compound, space group, case, theory, remark, result
elemental silicon-I, -, "substitutional chlorine (ClSi), lowest-energy structure taken separately for each charge", DFT-HSE06, the spin is unsure; it may have changed its form, "charge transition level ε(+1/0) relative to the VBM at -2% biaxial strain in the (001) plane, most favorable defect orientation 0.679 eV"
polar orthorhombic (Pca21) Hf0.5Zr0.5O2 with Mg on 3.12% of the cation sites and compensating vacancies on 1.56% of the O sites, -, "(111) film at -2% biaxial strain, one quasi-random Zr16Hf15MgO63 cell, single domain, axis 1 the long one and 3 along the polarization as counted from fluorite", DFT-PBEsol, not checked against measurements, e33 piezoelectric coefficient -1.71 C/m²; e31 piezoelectric coefficient -1.02 C/m²; e32 piezoelectric coefficient -1.60 C/m²; e15 piezoelectric coefficient -0.16 C/m²; e24 piezoelectric coefficient 0.75 C/m²
OH-terminated amorphous SiO2 (4.1 OH nm⁻²), -, "reaction C5H9O2* + H2 → tBuCOOH + H* at a full inhibitor layer of pivalic acid (bound by tBuCOOH + OH* → C5H9O2* + H2O; 2.8 per nm²), 1.45 nm² of surface per supercell", r2SCAN+rVV10, one patch of a glass that a learned potential made; the slab has a lower form, H–Si bond length of the newly formed bond in the product 1.46 Å
"Ru(acac)3 adsorbed on Ru(0001), with a quarter layer of O in hcp hollows (2×2)", -, "adsorbed without dissociation, 0.57/nm²", vdW-DF2, "not checked against measurements; partly dissociated, with a bond stretched by over 18%", E_ad (negative values indicate attraction to the surface) -1.51 eV
amorphous 1:3:2 indium-gallium-zinc oxide, -, "Ga atom (neighbours O at 1.82, 1.84, 1.84 and 1.86 Å; nearest metal Zn at 2.99 Å; 4.45 Å from the defect) at an O vacancy (charge +1; the missing O was bonded to 2 Ga and 2 Zn; nearest metals Zn at 1.4 Å, Ga at 1.8 Å, Zn at 2.3 Å, Ga at 2.3 Å and Ga at 3.4 Å)", HSE06 on r2SCAN geometries, not checked against measurements; a learned potential made the glass; this method's Ga and In couplings were 30 to 70% too small in two measured radicals; the isotropic part lacks core polarization; this form is never the stable one in HSE06, A_iso(⁶⁹Ga) 45.4 MHz; smallest-magnitude principal value of the ⁶⁹Ga hyperfine tensor 43.1 MHz; ⁶⁹Ga HFC tensor principal value of intermediate magnitude 43.5 MHz; largest-magnitude principal value of the ⁶⁹Ga hyperfine tensor 49.6 MHz
amorphous Si3N4 with 4.3 NH2 and 4.3 NH per nm², -, "phenol adsorbed, 1.16 nm² cell", transition-state theory on r2SCAN+rVV10, not checked against measurements; one patch of a glass that a learned potential made; the slab has a lower form, Arrhenius activation energy for molecular desorption (250 °C) 1.01 eV; log10 of the pre-exponential factor for molecular desorption in s⁻¹ at 250 °C 17.8; log10 of the rate constant for non-dissociative desorption in s⁻¹ at 150 °C 5.7; log10 of the rate constant for non-dissociative desorption in s⁻¹ at 250 °C 8.0; log10 of the rate constant for non-dissociative desorption in s⁻¹ at 350 °C 9.6; log10 of the rate constant for non-dissociative desorption in s⁻¹ at 450 °C 10.7
zirconium trialuminide, "Pm-3m, No. 221", 0.2 at% Al above stoichiometry, r2SCAN + dilute-defect thermodynamics, this method missed its lab check on diffusion in compounds, "Q_eff (E_f + E_m) for diffusion via Al vacancies at 300 °C 1.89 eV; Q_eff (E_f + E_m) for diffusion via Zr vacancies at 300 °C 3.62 eV; effective activation energy for diffusion via the Al antisite-vacancy pair at 300 °C (formation + migration) 4.38 eV; effective activation energy for diffusion via the Zr antisite-vacancy pair at 300 °C (formation + migration) 3.89 eV; total effective activation energy Q for diffusion by Al_i at 300 °C, sum of interstitial formation and migration terms 3.20 eV; total effective activation energy Q for diffusion by Zr_i at 300 °C, sum of interstitial formation and migration terms 6.14 eV"
rutile TiO2 with 2 Al for Ti and 1 O vacancy in 16 formula units, -, "lowest arrangement found, (101) film clamped to the lattice of SnO2, space group P1, the ideal rutile cell's axes", r2SCAN+rVV10, not checked against measurements; the rutile cell can't hold a distortion that may lower it; for one orientation of the dopants, a 4.730 Å; lattice parameter b 4.747 Å; c-axis length 2.919 Å; formula-unit volume 32.68 Å^3; max. cell-angle deviation from 90° 3.9 °